DFT results

Q: What does r2SCAN+rVV10 give for MoO2Cl2 adsorbed on fluorinated β-Ga2O3(010), with 2.9 terminal F and 8.7 bridging F per nm² (coverage 0.73 per nm², intact) (remark: not checked against measurements; the surface is metastable, as it has a lower form)?
A: The adsorption energy, negative when adsorption is favourable is -1.75 eV.

Q: What does rev-vdW-DF2 give for dimethylaluminum chloride on clean Ru(10-10) (adsorbed as the whole molecule, 1.09 per square nanometre) (remark: the same calculation in r2SCAN+rVV10 missed its lab check; counts from the monomer, though the vapour can be largely dimers; at best metastable, as a reacted form is lower in r2SCAN+rVV10)?
A: The adsorption energy, negative when adsorption is favourable is -2.66 eV.

Q: What does r2SCAN+rVV10 give for Ti(NMe2)4 adsorbed on β-Si3N4(0001) with 6.0 F and 6.0 NH per nm² (coverage 0.67 per nm², intact) (remark: not checked against measurements)?
A: The adsorption energy, negative when adsorption is favourable is -0.70 eV.

Q: What does r2SCAN+rVV10 give for the OH adsorption complex on clean Al(111) (adsorbed as the whole molecule, 0.91 per square nanometre) (remark: this method missed its lab check)?
A: The adsorption energy, negative when adsorption is favourable is -3.94 eV.

Q: What does rev-vdW-DF2 give for adsorbed N$_2$H$_4$ on Mo(110) with preadsorbed (CH$_3$)$_3$CN at 2.9 per nm² (slab cell with a surface area of 1.75 nm²) (remark: this method missed its lab check on clean surfaces)?
A: The surface binding energy of the adsorbate, E$_b$ (negative if bound) is -0.98 eV.

Q: What does r2SCAN+rVV10 give for EtSH adsorbed on amorphous HfO2 with 6.7 F per nm² (adsorbed as the whole molecule, 0.84 per square nanometre) (remark: not checked against measurements; one small patch, and a learned potential made the glass; the surface is metastable, as it has a lower form)?
A: The adsorption energy, negative when adsorption is favourable is -1.18 eV.

Task: estimate the ωB97M-V//r2SCAN+rVV10 result for atomic H adsorbed on Ge(110), with one H on each top Ge atom (at an adsorbate coverage of 0.74 per square nanometre) (remark: not checked against measurements; at best metastable, as a reacted form is lower in r2SCAN+rVV10; a bond of the surface opens).
Answer: adsorption energy, negative when adsorption is favourable -0.97 eV and adsorption energy relative to ½ H$_2$ 1.38 eV

Q: What does optB88-vdW//rev-vdW-DF2 give for Al(C$_2$H$_5$)Br$_2$ on the Al-terminated (110) surface of Al$_3$Ta (remark: the same calculation in rev-vdW-DF2 missed its lab check)?
A: The surface binding energy of the adsorbate, E$_b$ (negative if bound) is -2.14 eV and the energy of formation from Al(s), HBr(g), CH$_4$(g) and H$_2$(g) is -3.13 eV.